First-principles data

Task: estimate the DD-PBE0 result for a substitutional H on an O site in amorphous gallium zinc oxide (Ga/Zn = 5/1) (sample size 24 (sites that can act as electron traps), Fermi level at EC) (remark: a learned potential made the glass; not checked against measurements).
Answer: share of sites most stable in charge state -1 96 % and share of sites most stable in charge state +1 4 %